First-principles data

Formula	Symmetry	Functional	Calculated band gap with spin-orbit coupling [eV]	observed
PtRh6Fe2	C2/m	r2SCAN meta-GGA	0.00	-
ZnAu6Zr2	C2/m	r2SCAN meta-GGA	0.00	-
IrCaSb2	P4/nmm	r2SCAN meta-GGA	0.00	-
Ga2Au8Sc	C2/m	r2SCAN meta-GGA	0.00	-
Zr3NpBa4O12	Im-3m	r2SCAN meta-GGA	1.48	-
Ta12O29	C2/m	HSE06 hybrid DFT	0.00	-
InAu6Y2	P-3m1	r2SCAN meta-GGA	0.00	-
Hf2Co2Al	Cmmm	r2SCAN meta-GGA	0.00	-
SnLa4Te2S	Imma	HSE06 hybrid DFT	0.00	-
CaBi2NbO8	Cmmm	r2SCAN meta-GGA	0.00	-
In2Pt2Ba	I4/mmm	r2SCAN meta-GGA	0.00	-
ScPt2	I41/amd	r2SCAN meta-GGA	0.00	ScPt2 (Laves, Fd-3m): band gap 0 eV (a metal, no gap)